Simulation summary

AgAl3AsPTe2 [I212121, #24] | hybrid DFT (HSE06) | enthalpy of formation: -0.54 eV/atom
Hf6Fe5Co [Immm, #71] | WC (remark: doubtful: it includes the strain energy of another functional's geometry) | enthalpy of formation: -0.33 eV/atom
Zr2PdSi2 [Immm] | hybrid DFT (HSE06) (remark: doubtful: it includes the strain energy of another functional's geometry) | enthalpy of formation: -1.06 eV/atom
SrPdRuGe2 [I-4m2] | PET-MAD-S 1.6 (machine-learned potential) | enthalpy of formation: -0.64 eV/atom
LaIr2GeSi [I4mm] | r2SCAN+SOC (remark: doubtful: it includes the strain energy of another functional's geometry) | enthalpy of formation: -0.98 eV/atom
TiNiAg [I4mm, #107] | hybrid DFT (HSE06) (remark: doubtful: it includes the strain energy of another functional's geometry) | enthalpy of formation: -0.14 eV/atom
BaSrPtSi [R3m, #160] | hybrid DFT (HSE06) (remark: doubtful: it includes the strain energy of another functional's geometry) | enthalpy of formation: -0.75 eV/atom
HgZnSn2Sb4 [I-4, #82] | WC | enthalpy of formation: 0.04 eV/atom
Sr2Au2Sb [Immm, #71] | PET-MAD-S 1.6 (machine-learned potential) | enthalpy of formation: -0.90 eV/atom
Na2AgBi3ZrS8 [C2/m, #12] | DFT (r2SCAN) | enthalpy of formation: -0.91 eV/atom
Ba2Ca7Se3Te6 [Cm, #8] | DFT (r2SCAN) | enthalpy of formation: -2.04 eV/atom
Ta4Nb2MoWCo4 [Amm2, #38] | optPBE-vdW (remark: doubtful: it includes the strain energy of another functional's geometry) | enthalpy of formation: -0.17 eV/atom